Computed values

r2SCAN+rVV10 on r2SCAN geometries gives cleavage through a sheet of Ru on Cu sites in the (111) plane of Cu [Fm-3m] (4.52 Ru per nm² or 1 per 4 primitive cells of the plane, neutral cell, cut between atomic planes 2.06 Å apart) (remark: the same calculation in r2SCAN missed its lab check) a segregation energy per Ru atom from the bulk to the relaxed fracture surface (negative for an embrittler) of 0.37 eV and a relative change in relaxed cleavage energy compared with the pristine crystal of 7.3 %.